Computed values

binary-encounter-Bethe (BEB) theory on Hartree-Fock orbitals with an ωB97M-V threshold gives gaseous WOCl4(C2H4) (name: tetrachloro(ethylene)oxotungsten) (remark: not checked against measurements; Hartree-Fock's electronic state may differ from DFT's) a total electron-impact ionization cross section at 12 eV of 0.172 Å², a total electron-impact ionization cross section at 15 eV of 1.79 Å², a total electron-impact ionization cross section at 20 eV of 6.50 Å², a total electron-impact ionization cross section at 30 eV of 13.6 Å², a total electron-impact ionization cross section at 50 eV of 19.7 Å² and a total electron-impact ionization cross section at 70 eV of 21.1 Å².
DFT (r2SCAN) predicts that an O atom (bonded to 1 In and 2 Ga at 1.81 to 2.35 Å) in amorphous indium gallium zinc oxide with an atomic ratio of In:Ga:Zn = 4:1:1 (sample 2, generated by quenching, no defect introduced) (remark: such values missed their lab check; a learned potential made the glass) has an oxygen-17 quadrupolar coupling C_Q of 4.71 MHz and a quadrupolar asymmetry of 0.81.
LAK on r2SCAN geometries gives a Zn atom (bonded to 4 O; 2.64 Å from the defect) at an O vacancy (charge 0; the missing O was bonded to 1 In, 1 Ga and 2 Zn; nearest metals Ga at 1.5 Å, Zn at 1.8 Å, In at 2.3 Å, Zn at 2.6 Å and Ga at 3.4 Å) in InGaZnO$_{4}$ (amorphous, quench rate = 270 K/ps) (remark: such values missed their lab check; a learned potential made the glass; the structure isn't a minimum in HSE06; includes a lasting rearrangement of the glass) a ⁶⁷Zn quadrupolar coupling constant C_Q of 42.7 MHz.
PBE0-D3(BJ)/SMD//B3LYP-D4 gives the aqueous cleavage of the In-O bond of In(OH)2(H2O)-OSn(OH)3 (a cluster model of an oxide of In, Ga, Zn or Sn, such as IGZO or ITO) by H3PO4 (3 additional explicit waters, etchant concentration 1 mol/L, via initial coordination of the entering group to the metal) (remark: this method missed its lab check; in ωB97M-V/SMD it lies below a neighboring minimum, so is no barrier from that side; includes the metal's uptake of water; the metal may hold too few waters; forms with a further bridge, which can be much lower, were left out) a ΔG‡(TS1) vs. separated reactants (In–O formation, 25 °C) of -78.9 kJ/mol.
HSE06-D3(BJ)//r2SCAN+rVV10 gives the reaction [C4H10O3P]* + Ru(chd)(CO)3 → [C4H10O3P]Ru(chd)(CO)2* + CO (Ru(chd)(CO)3 = tricarbonyl(1,3-cyclohexadiene)ruthenium) at a full inhibitor layer of butylphosphonic acid (bound by BuPO3H2 + OH* → PC4H10O3* + H2O; 0.7 per nm²) on methylated amorphous SiO$_{2}$ with 2.8 × 10¹⁴ Si-CH$_{3}$/cm² and 1.4 × 10¹⁴ OH/cm² (SiOCH model) (1.45 nm² supercell) (remark: not checked against measurements; an unconfirmed saddle; one patch of a glass that a learned potential made; the slab may have a lower form) an apparent activation energy relative to the separated reactants of 1.86 eV and a barrier height measured from the adsorbed state of 2.61 eV.
scalar-relativistic r2SCAN predicts that an isolated system of one neutral helium atom and one neutral tantalum atom (best candidate found for the electronic ground state) has an energy of the highest occupied orbital at an internuclear distance of 0.8 Å of -4.23 eV, an energy of the highest occupied orbital at an internuclear distance of 0.9 Å of -4.16 eV, an energy of the highest occupied orbital at an internuclear distance of 1 Å of -4.15 eV, an energy of the highest occupied orbital at an internuclear distance of 1.1 Å of -4.18 eV, an energy of the highest occupied orbital at an internuclear distance of 1.2 Å of -4.23 eV and an energy of the highest occupied orbital at an internuclear distance of 1.3 Å of -4.26 eV.
ωB97M-V//r2SCAN+rVV10 gives the reaction GaCl2* + F* + SiCl4(g) → GaCl3* + SiFCl3(g) at a top Ga atom (originally bonded to 5 F) on a-GaF$_{3}$ (1.39 nm² surface cell) (remark: not checked against measurements; a state may be metastable; one site of one small amorphous model) a ligand uptake energy (negative = exothermic) of -0.47 eV.
rev-vdW-DF2 on r2SCAN+rVV10 geometries gives the reaction Si-N + H2 → Si-H + H-N of one molecule with one Si-N bond in hydrogenated amorphous silicon nitride (SiN:H) with 20% H (modelled as Si44N62H26) (at one 1.71 Å bond picked as typical, with the attacked Si bonded to 4 N, and the leaving N to 3 Si at angles of 117° and 126° to the bond) (remark: the same calculation in r2SCAN+rVV10 missed its lab check on reaction energies; the glass is a bond-switching model; the attacked bond doesn't fully break) an energy change on reaction, starting from the free gas and the gas-free glass (negative when favoured) of 1.97 eV.
ωB97M-V//ωB97X-D3(BJ) predicts that SiOI$_{2}$⁻(g) → SiOI(g) + I⁻(g) (remark: not checked against measurements) has an energy of dissociation at 0 K of 1.86 eV.
ωB97M(2)//PBE0-D3(BJ) predicts that the gas-phase reaction Ti(iPr)(NMe2)3 → TiH(NMe2)3 + propene (remark: not checked against measurements) has an enthalpy of activation at 298 K (one step) of 145.6 kJ/mol.
r2SCAN+rVV10 predicts that the etch step (*Ge)SiF3 + F(g) → *Ge• + SiF4(g) (F• breaking the last Si-Ge back bond, from the Si side; once the site has reacted with 2 F2; Ge in place of two of the site's Si neighbours) on (2×1)-reconstructed Si(100) carrying one F on every dimer atom (1.18 nm² surface cell) (remark: this method missed its lab check on barriers; no saddle was found; semilocal DFT tends to lower or remove radicals' barriers) has an energy barrier from the start of the reaction path of 0.00 eV.
RPBE on r2SCAN geometries predicts that Na_i in amorphous Ru$_{50}$Ta$_{50}$ (initial guess: largest voids, structure relaxed, mean across sites) (remark: not checked against measurements; a learned potential made the glass) has an insertion energy relative to bulk Na of 2.80 eV and a solution energy at the saddle point of the lowest-barrier hop, relative to bulk Na of 4.35 eV.
rev-vdW-DF2 predicts that the CHICO* + O* → CICO* + OH* step on the (0001) surface of Ru (remark: not checked against measurements) has a reaction energy with each species adsorbed separately of 4.20 eV.
DFT (LDA) predicts that anatase (TiO$_{2}$)_8 containing 1 substitutional Zr at Ti positions ((101) film at +2% biaxial strain, space group P1, the ideal anatase cell's axes, single domain at 0 K and fixed strain) (remark: the same calculation in r2SCAN+rVV10 missed its lab check; the cell is polar, so this may be a frozen ferroelectric's response) has an orientationally averaged static dielectric constant of 69.4, a static out-of-plane permittivity of 46.1, a static dielectric constant ε$_{0}$ in the a direction of 51.9, a static dielectric tensor component ε$_{bb}$ of 127 and an ε$_{c}$(0) of 29.1.
scalar-relativistic r2SCAN predicts that an isolated system of one neutral barium atom and one neutral hafnium atom (lowest state identified, spin-unrestricted SCF) has a 2M_S at R = 0.4 Å of 0.00, a 2M_S at R = 0.45 Å of 0.00, a 2M_S at R = 0.5 Å of 2, a 2M_S at R = 0.8 Å of 2, a 2M_S at R = 0.9 Å of 2 and a 2M_S at R = 1 Å of 2.
rev-vdW-DF2 gives the band of the Si-H stretch of SiH bonded to three C (5 modes per cell) at the reacting site before the step Si-H* + MoO2Cl2 → Si-MoO2Cl* + HCl on hydrogen-terminated Si-face 4H-SiC(0001) surface (one H on each surface Si) (cell area 1.0 nm²) (remark: not checked against measurements) an infrared band strength per cell for out-of-plane polarisation of 74 km/mol.
DFT (r2SCAN) gives GaN (space group P63mc) (wurtzite structure, under a constant hydrostatic tension of 2 GPa, in shear on (0001) along [1-100], other stresses relaxed, stress and strain counted from the hydrostatic state) a d(Ga–N) of the most stretched bond at shear strain γ = 0% of 1.962 Å, a d(Ga–N) of the most stretched bond at shear strain γ = 1.4% of 1.962 Å, a d(Ga–N) of the most stretched bond at shear strain γ = 3.5% of 1.963 Å, a d(Ga–N) of the most stretched bond at shear strain γ = 7% of 1.966 Å, a d(Ga–N) of the most stretched bond at shear strain γ = 10.5% of 1.972 Å and a d(Ga–N) of the most stretched bond at shear strain γ = 14% of 1.980 Å.
ωB97M-V without VV10//ωB97X-D3(BJ) gives gaseous SnF(NH2) (name: amidofluorotin) a magnitude of the dipole moment of 2.93 D.
rev-vdW-DF2 gives the dissociation of adsorbed MoO$_{2}$Br into adsorbed MoO$_{2}$ and Br on Mo(321) (remark: this method puts whole depositions too far uphill) a reaction energy with each species adsorbed separately of -0.84 eV.
transition-state theory on CCSD(T)//PBE0-D3(BJ) predicts that the gas-phase reaction SiH3(NiPr2) + HF → SiH2F(NiPr2) + H2 (remark: not checked against measurements; the barrier from the reactants' complex may be much higher) has a log10 of the reaction frequency per molecule (s⁻¹) in 100 Pa of co-reactant at 200 °C of -10.2, a log10 of the reaction frequency per molecule (s⁻¹) in 100 Pa of co-reactant at 300 °C of -8.1 and a log10 of the reaction frequency per molecule (s⁻¹) in 100 Pa of co-reactant at 400 °C of -6.5.
optB88-vdW//rev-vdW-DF2 gives TiCl$_{3}$(a) → TiCl$_{2}$(a) + Cl(a) on Si-terminated C54-TiSi$_{2}$(111) with 13.2 atoms/nm² of predeposited Si (surface cell area 1.36 nm²) (remark: the same calculation in rev-vdW-DF2 missed its lab check on clean surfaces' barriers; the search may have missed a lower arrangement of the layer) an activation barrier relative to the adsorbed reactant of 0.68 eV.
HSE06-D3(BJ)//r2SCAN+rVV10 gives the reaction Zr(C2H5)2* + F* + Zn(C2H5)2(g) → Zr(C2H5)3* + ZnF(C2H5)(g) at a top Zr atom (originally bonded to already come out onto the surface, 6.4 Å from its site, and has 6 F) on fluorinated m-ZrO$_{2}$(-111) with 18.0 F/nm² (rebuilt surface geometry, in-plane cell area 1.33 nm²) (remark: not checked against measurements; includes a rearrangement of the surface; the surface has many rebuilt forms, and lower ones may exist; the surface is metastable, as it has a lower form) a ligand uptake energy (negative = exothermic) of 1.37 eV.
DFT (r2SCAN) gives an In atom (bonded to 5 O; to 6 O without the defect; 3.83 Å from the defect) at interstitial H (charge -1; as H on metal; nearest metals In at 1.7 Å, Zn at 2.3 Å, Ga at 3.0 Å, In at 3.4 Å and In at 3.4 Å) in amorphous indium gallium zinc oxide with an atomic ratio of In:Ga:Zn = 2:1:1 (remark: not checked against measurements; a learned potential made the glass; usually not the lowest form at this charge; without the cell's charged background, about 0.2 eV higher per unit of positive charge; with the core hole its sign may differ) an initial-state indium 1s core-electron binding energy minus its mean value in the film without defects of -0.26 eV and an initial-state ΔBE(In 1s) vs. the same atom without the defect of -0.01 eV.
DFT (r2SCAN) gives a three-Ga-backed As dangling-bond trap near the HfO$_{2}$-on-GaAs(110) interface (1.2 Å into the GaAs from interface 2, the lower (110) face of GaAs against HfO2, total charge 0, reaction: As• + H2 → As-H + H) (remark: one path at one site in one model; the released atom ends up bonded, not free; not checked against measurements) a ΔE$_{IS}$ vs. DB⁰ + H$_{2}$(g) of 0.39 eV, a saddle-point energy relative to the neutral dangling bond and H$_{2}$ at infinite separation of 1.13 eV, a FS energy referenced to the separated reactants, neutral dangling bond and gas-phase H$_{2}$ of 0.35 eV and an E(separated products) − E(separated reactants) of 1.67 eV.